Calculated properties

| Compound | Symmetry | Case | Functional | Result |
|---|---|---|---|---|
| LiAg2Ge | Fm-3m, #225 | - | MACE-MPA-0 (machine-learned potential) | lowest Γ-point phonon frequency excluding acoustic modes (imaginary reported as negative) 89.34 1/cm |
| Heusler FeCo2In | Fm-3m, #225 | at 6 GPa | PET-OMat-S (machine-learned potential) | lowest Γ-point phonon frequency excluding acoustic modes (imaginary reported as negative) 185.7 1/cm |
| Nb2TiVO8 | Cm, #8 | -2.4% biaxial strain in the (001) plane | PBEsol | DOS near EF (about ±0.4 eV) 0.376 states/eV per atom; near-EF spin polarization 63.99 %; maximum local spin moment 1.201 Bohr magnetons; strain energy Es 14.97 meV atom⁻¹; mean biaxial stress (tension positive) -8.184 GPa |
| KCaCO3F | P-6m2, #187 | -1% biaxial strain in the (0001) plane | revTPSS | CBM effective mass 0.61 mₑ |